formula, symmetry, case, method, result
cubic Ba₂RuIrGa₆, "Fm3̄m, cubic", Mössbauer hyperfine parameters of 193Ir, r2SCAN, Ir isomer shift relative to Ir metal 0.28 mm/s; Mössbauer quadrupole splitting of iridium 0.00 mm/s
monoclinic Na₂MgIrO₄, "P2/m, monoclinic", Mössbauer hyperfine parameters of 193Ir, r2SCAN, Ir isomer shift relative to Ir metal -0.93 mm/s
monoclinic LiBa₃IrO₆, "C2/c, monoclinic", Mössbauer hyperfine parameters of 193Ir, r2SCAN, Ir isomer shift relative to Ir metal 0.04 mm/s
tetragonal Sc₂RhIr, "P4/mmm, tetragonal", Mössbauer hyperfine parameters of 193Ir, r2SCAN, Ir isomer shift relative to Ir metal 1.28 mm/s
IrCdTlH6, P312, 193Ir Mössbauer spectrum, r2SCAN, Ir isomer shift relative to Ir metal 0.21 mm/s
orthorhombic Ca₃Ir₂Ga₃, "Pnma, orthorhombic", Mössbauer hyperfine parameters of 193Ir, r2SCAN, Ir isomer shift relative to Ir metal 0.79 mm/s
orthorhombic Ti₆IrN₄, "Cmcm, orthorhombic", Mössbauer hyperfine parameters of 193Ir, r2SCAN, Ir isomer shift relative to Ir metal 2.29 mm/s
Ca2IrPt3Al4, P-4m2, 193Ir Mössbauer spectrum, r2SCAN, Ir isomer shift relative to Ir metal 0.21 mm/s